crystal & symmetry & system & theory & remark & result \\
\hline
AsAl3N2P2 & P3m1 & - & GGA-PBEsol & - & average DOS within approximately ±0.2 eV of the Fermi level 0.296 states/eV per atom \\
PtZn$_7$ & #225 & (110) biaxial strain, ε = +1% & WC & - & average DOS within approximately ±0.2 eV of the Fermi level 0.220 states/eV per atom \\
FeNbO$_6$Sr$_2$ & #12 & - & MS-PBEl & not the ground state & average DOS within approximately ±0.2 eV of the Fermi level 0.458 states/eV per atom; spin polarization near E$_F$ -100 %; largest single-site spin moment (m$_{max}$) 0.881 μB \\
TiAuIn2 & P4/mmm & - & SCAN+rVV10 & - & average DOS within approximately ±0.2 eV of the Fermi level 0.509 states/eV per atom; Fermi-surface average of v$_F$ 4.731 10⁵ m/s \\